Compound & Space group & Theory & Remark & Formation enthalpy [eV per atom] \\
\hline
monoclinic Hf₂Ta₃WC₆ & Cm & RPBE & doubtful: it includes the strain energy of another functional's geometry & -0.62 \\
ZrTiSi2 & Pmc21 & PW91 & doubtful: it includes the strain energy of another functional's geometry & -0.80 \\